First-principles data

formula & system & method & remark & lower limit of log10 of the uptake rate on TiN(100) over that on SiO2 (150 °C) & upper limit of log10 of the uptake rate on TiN(100) over that on SiO2 (150 °C) \\
\hline
uncovered TiN(100) compared with amorphous SiO₂ having an OH density of 4.1 nm⁻² & initial uptake of (2,4-dimethylpentadienyl)(ethylcyclopentadienyl)ruthenium after the inhibitor 3-hexyne (100 Pa; a full layer wherever it stays), precursor at 10 Pa & transition-state theory on r2SCAN+rVV10 (no better than guessing on published processes) & this method missed its lab check on sticking probabilities; first steps on ideal surfaces, not a film's selectivity; one patch of a glass that a learned potential made; the limits are for a further step that takes 1 s or no time; the slab has a lower form; this approach missed its lab check on selectivity; uptake on SiO2 is rough; uptake on TiN(100) is rough & -55.1 & -47.3 \\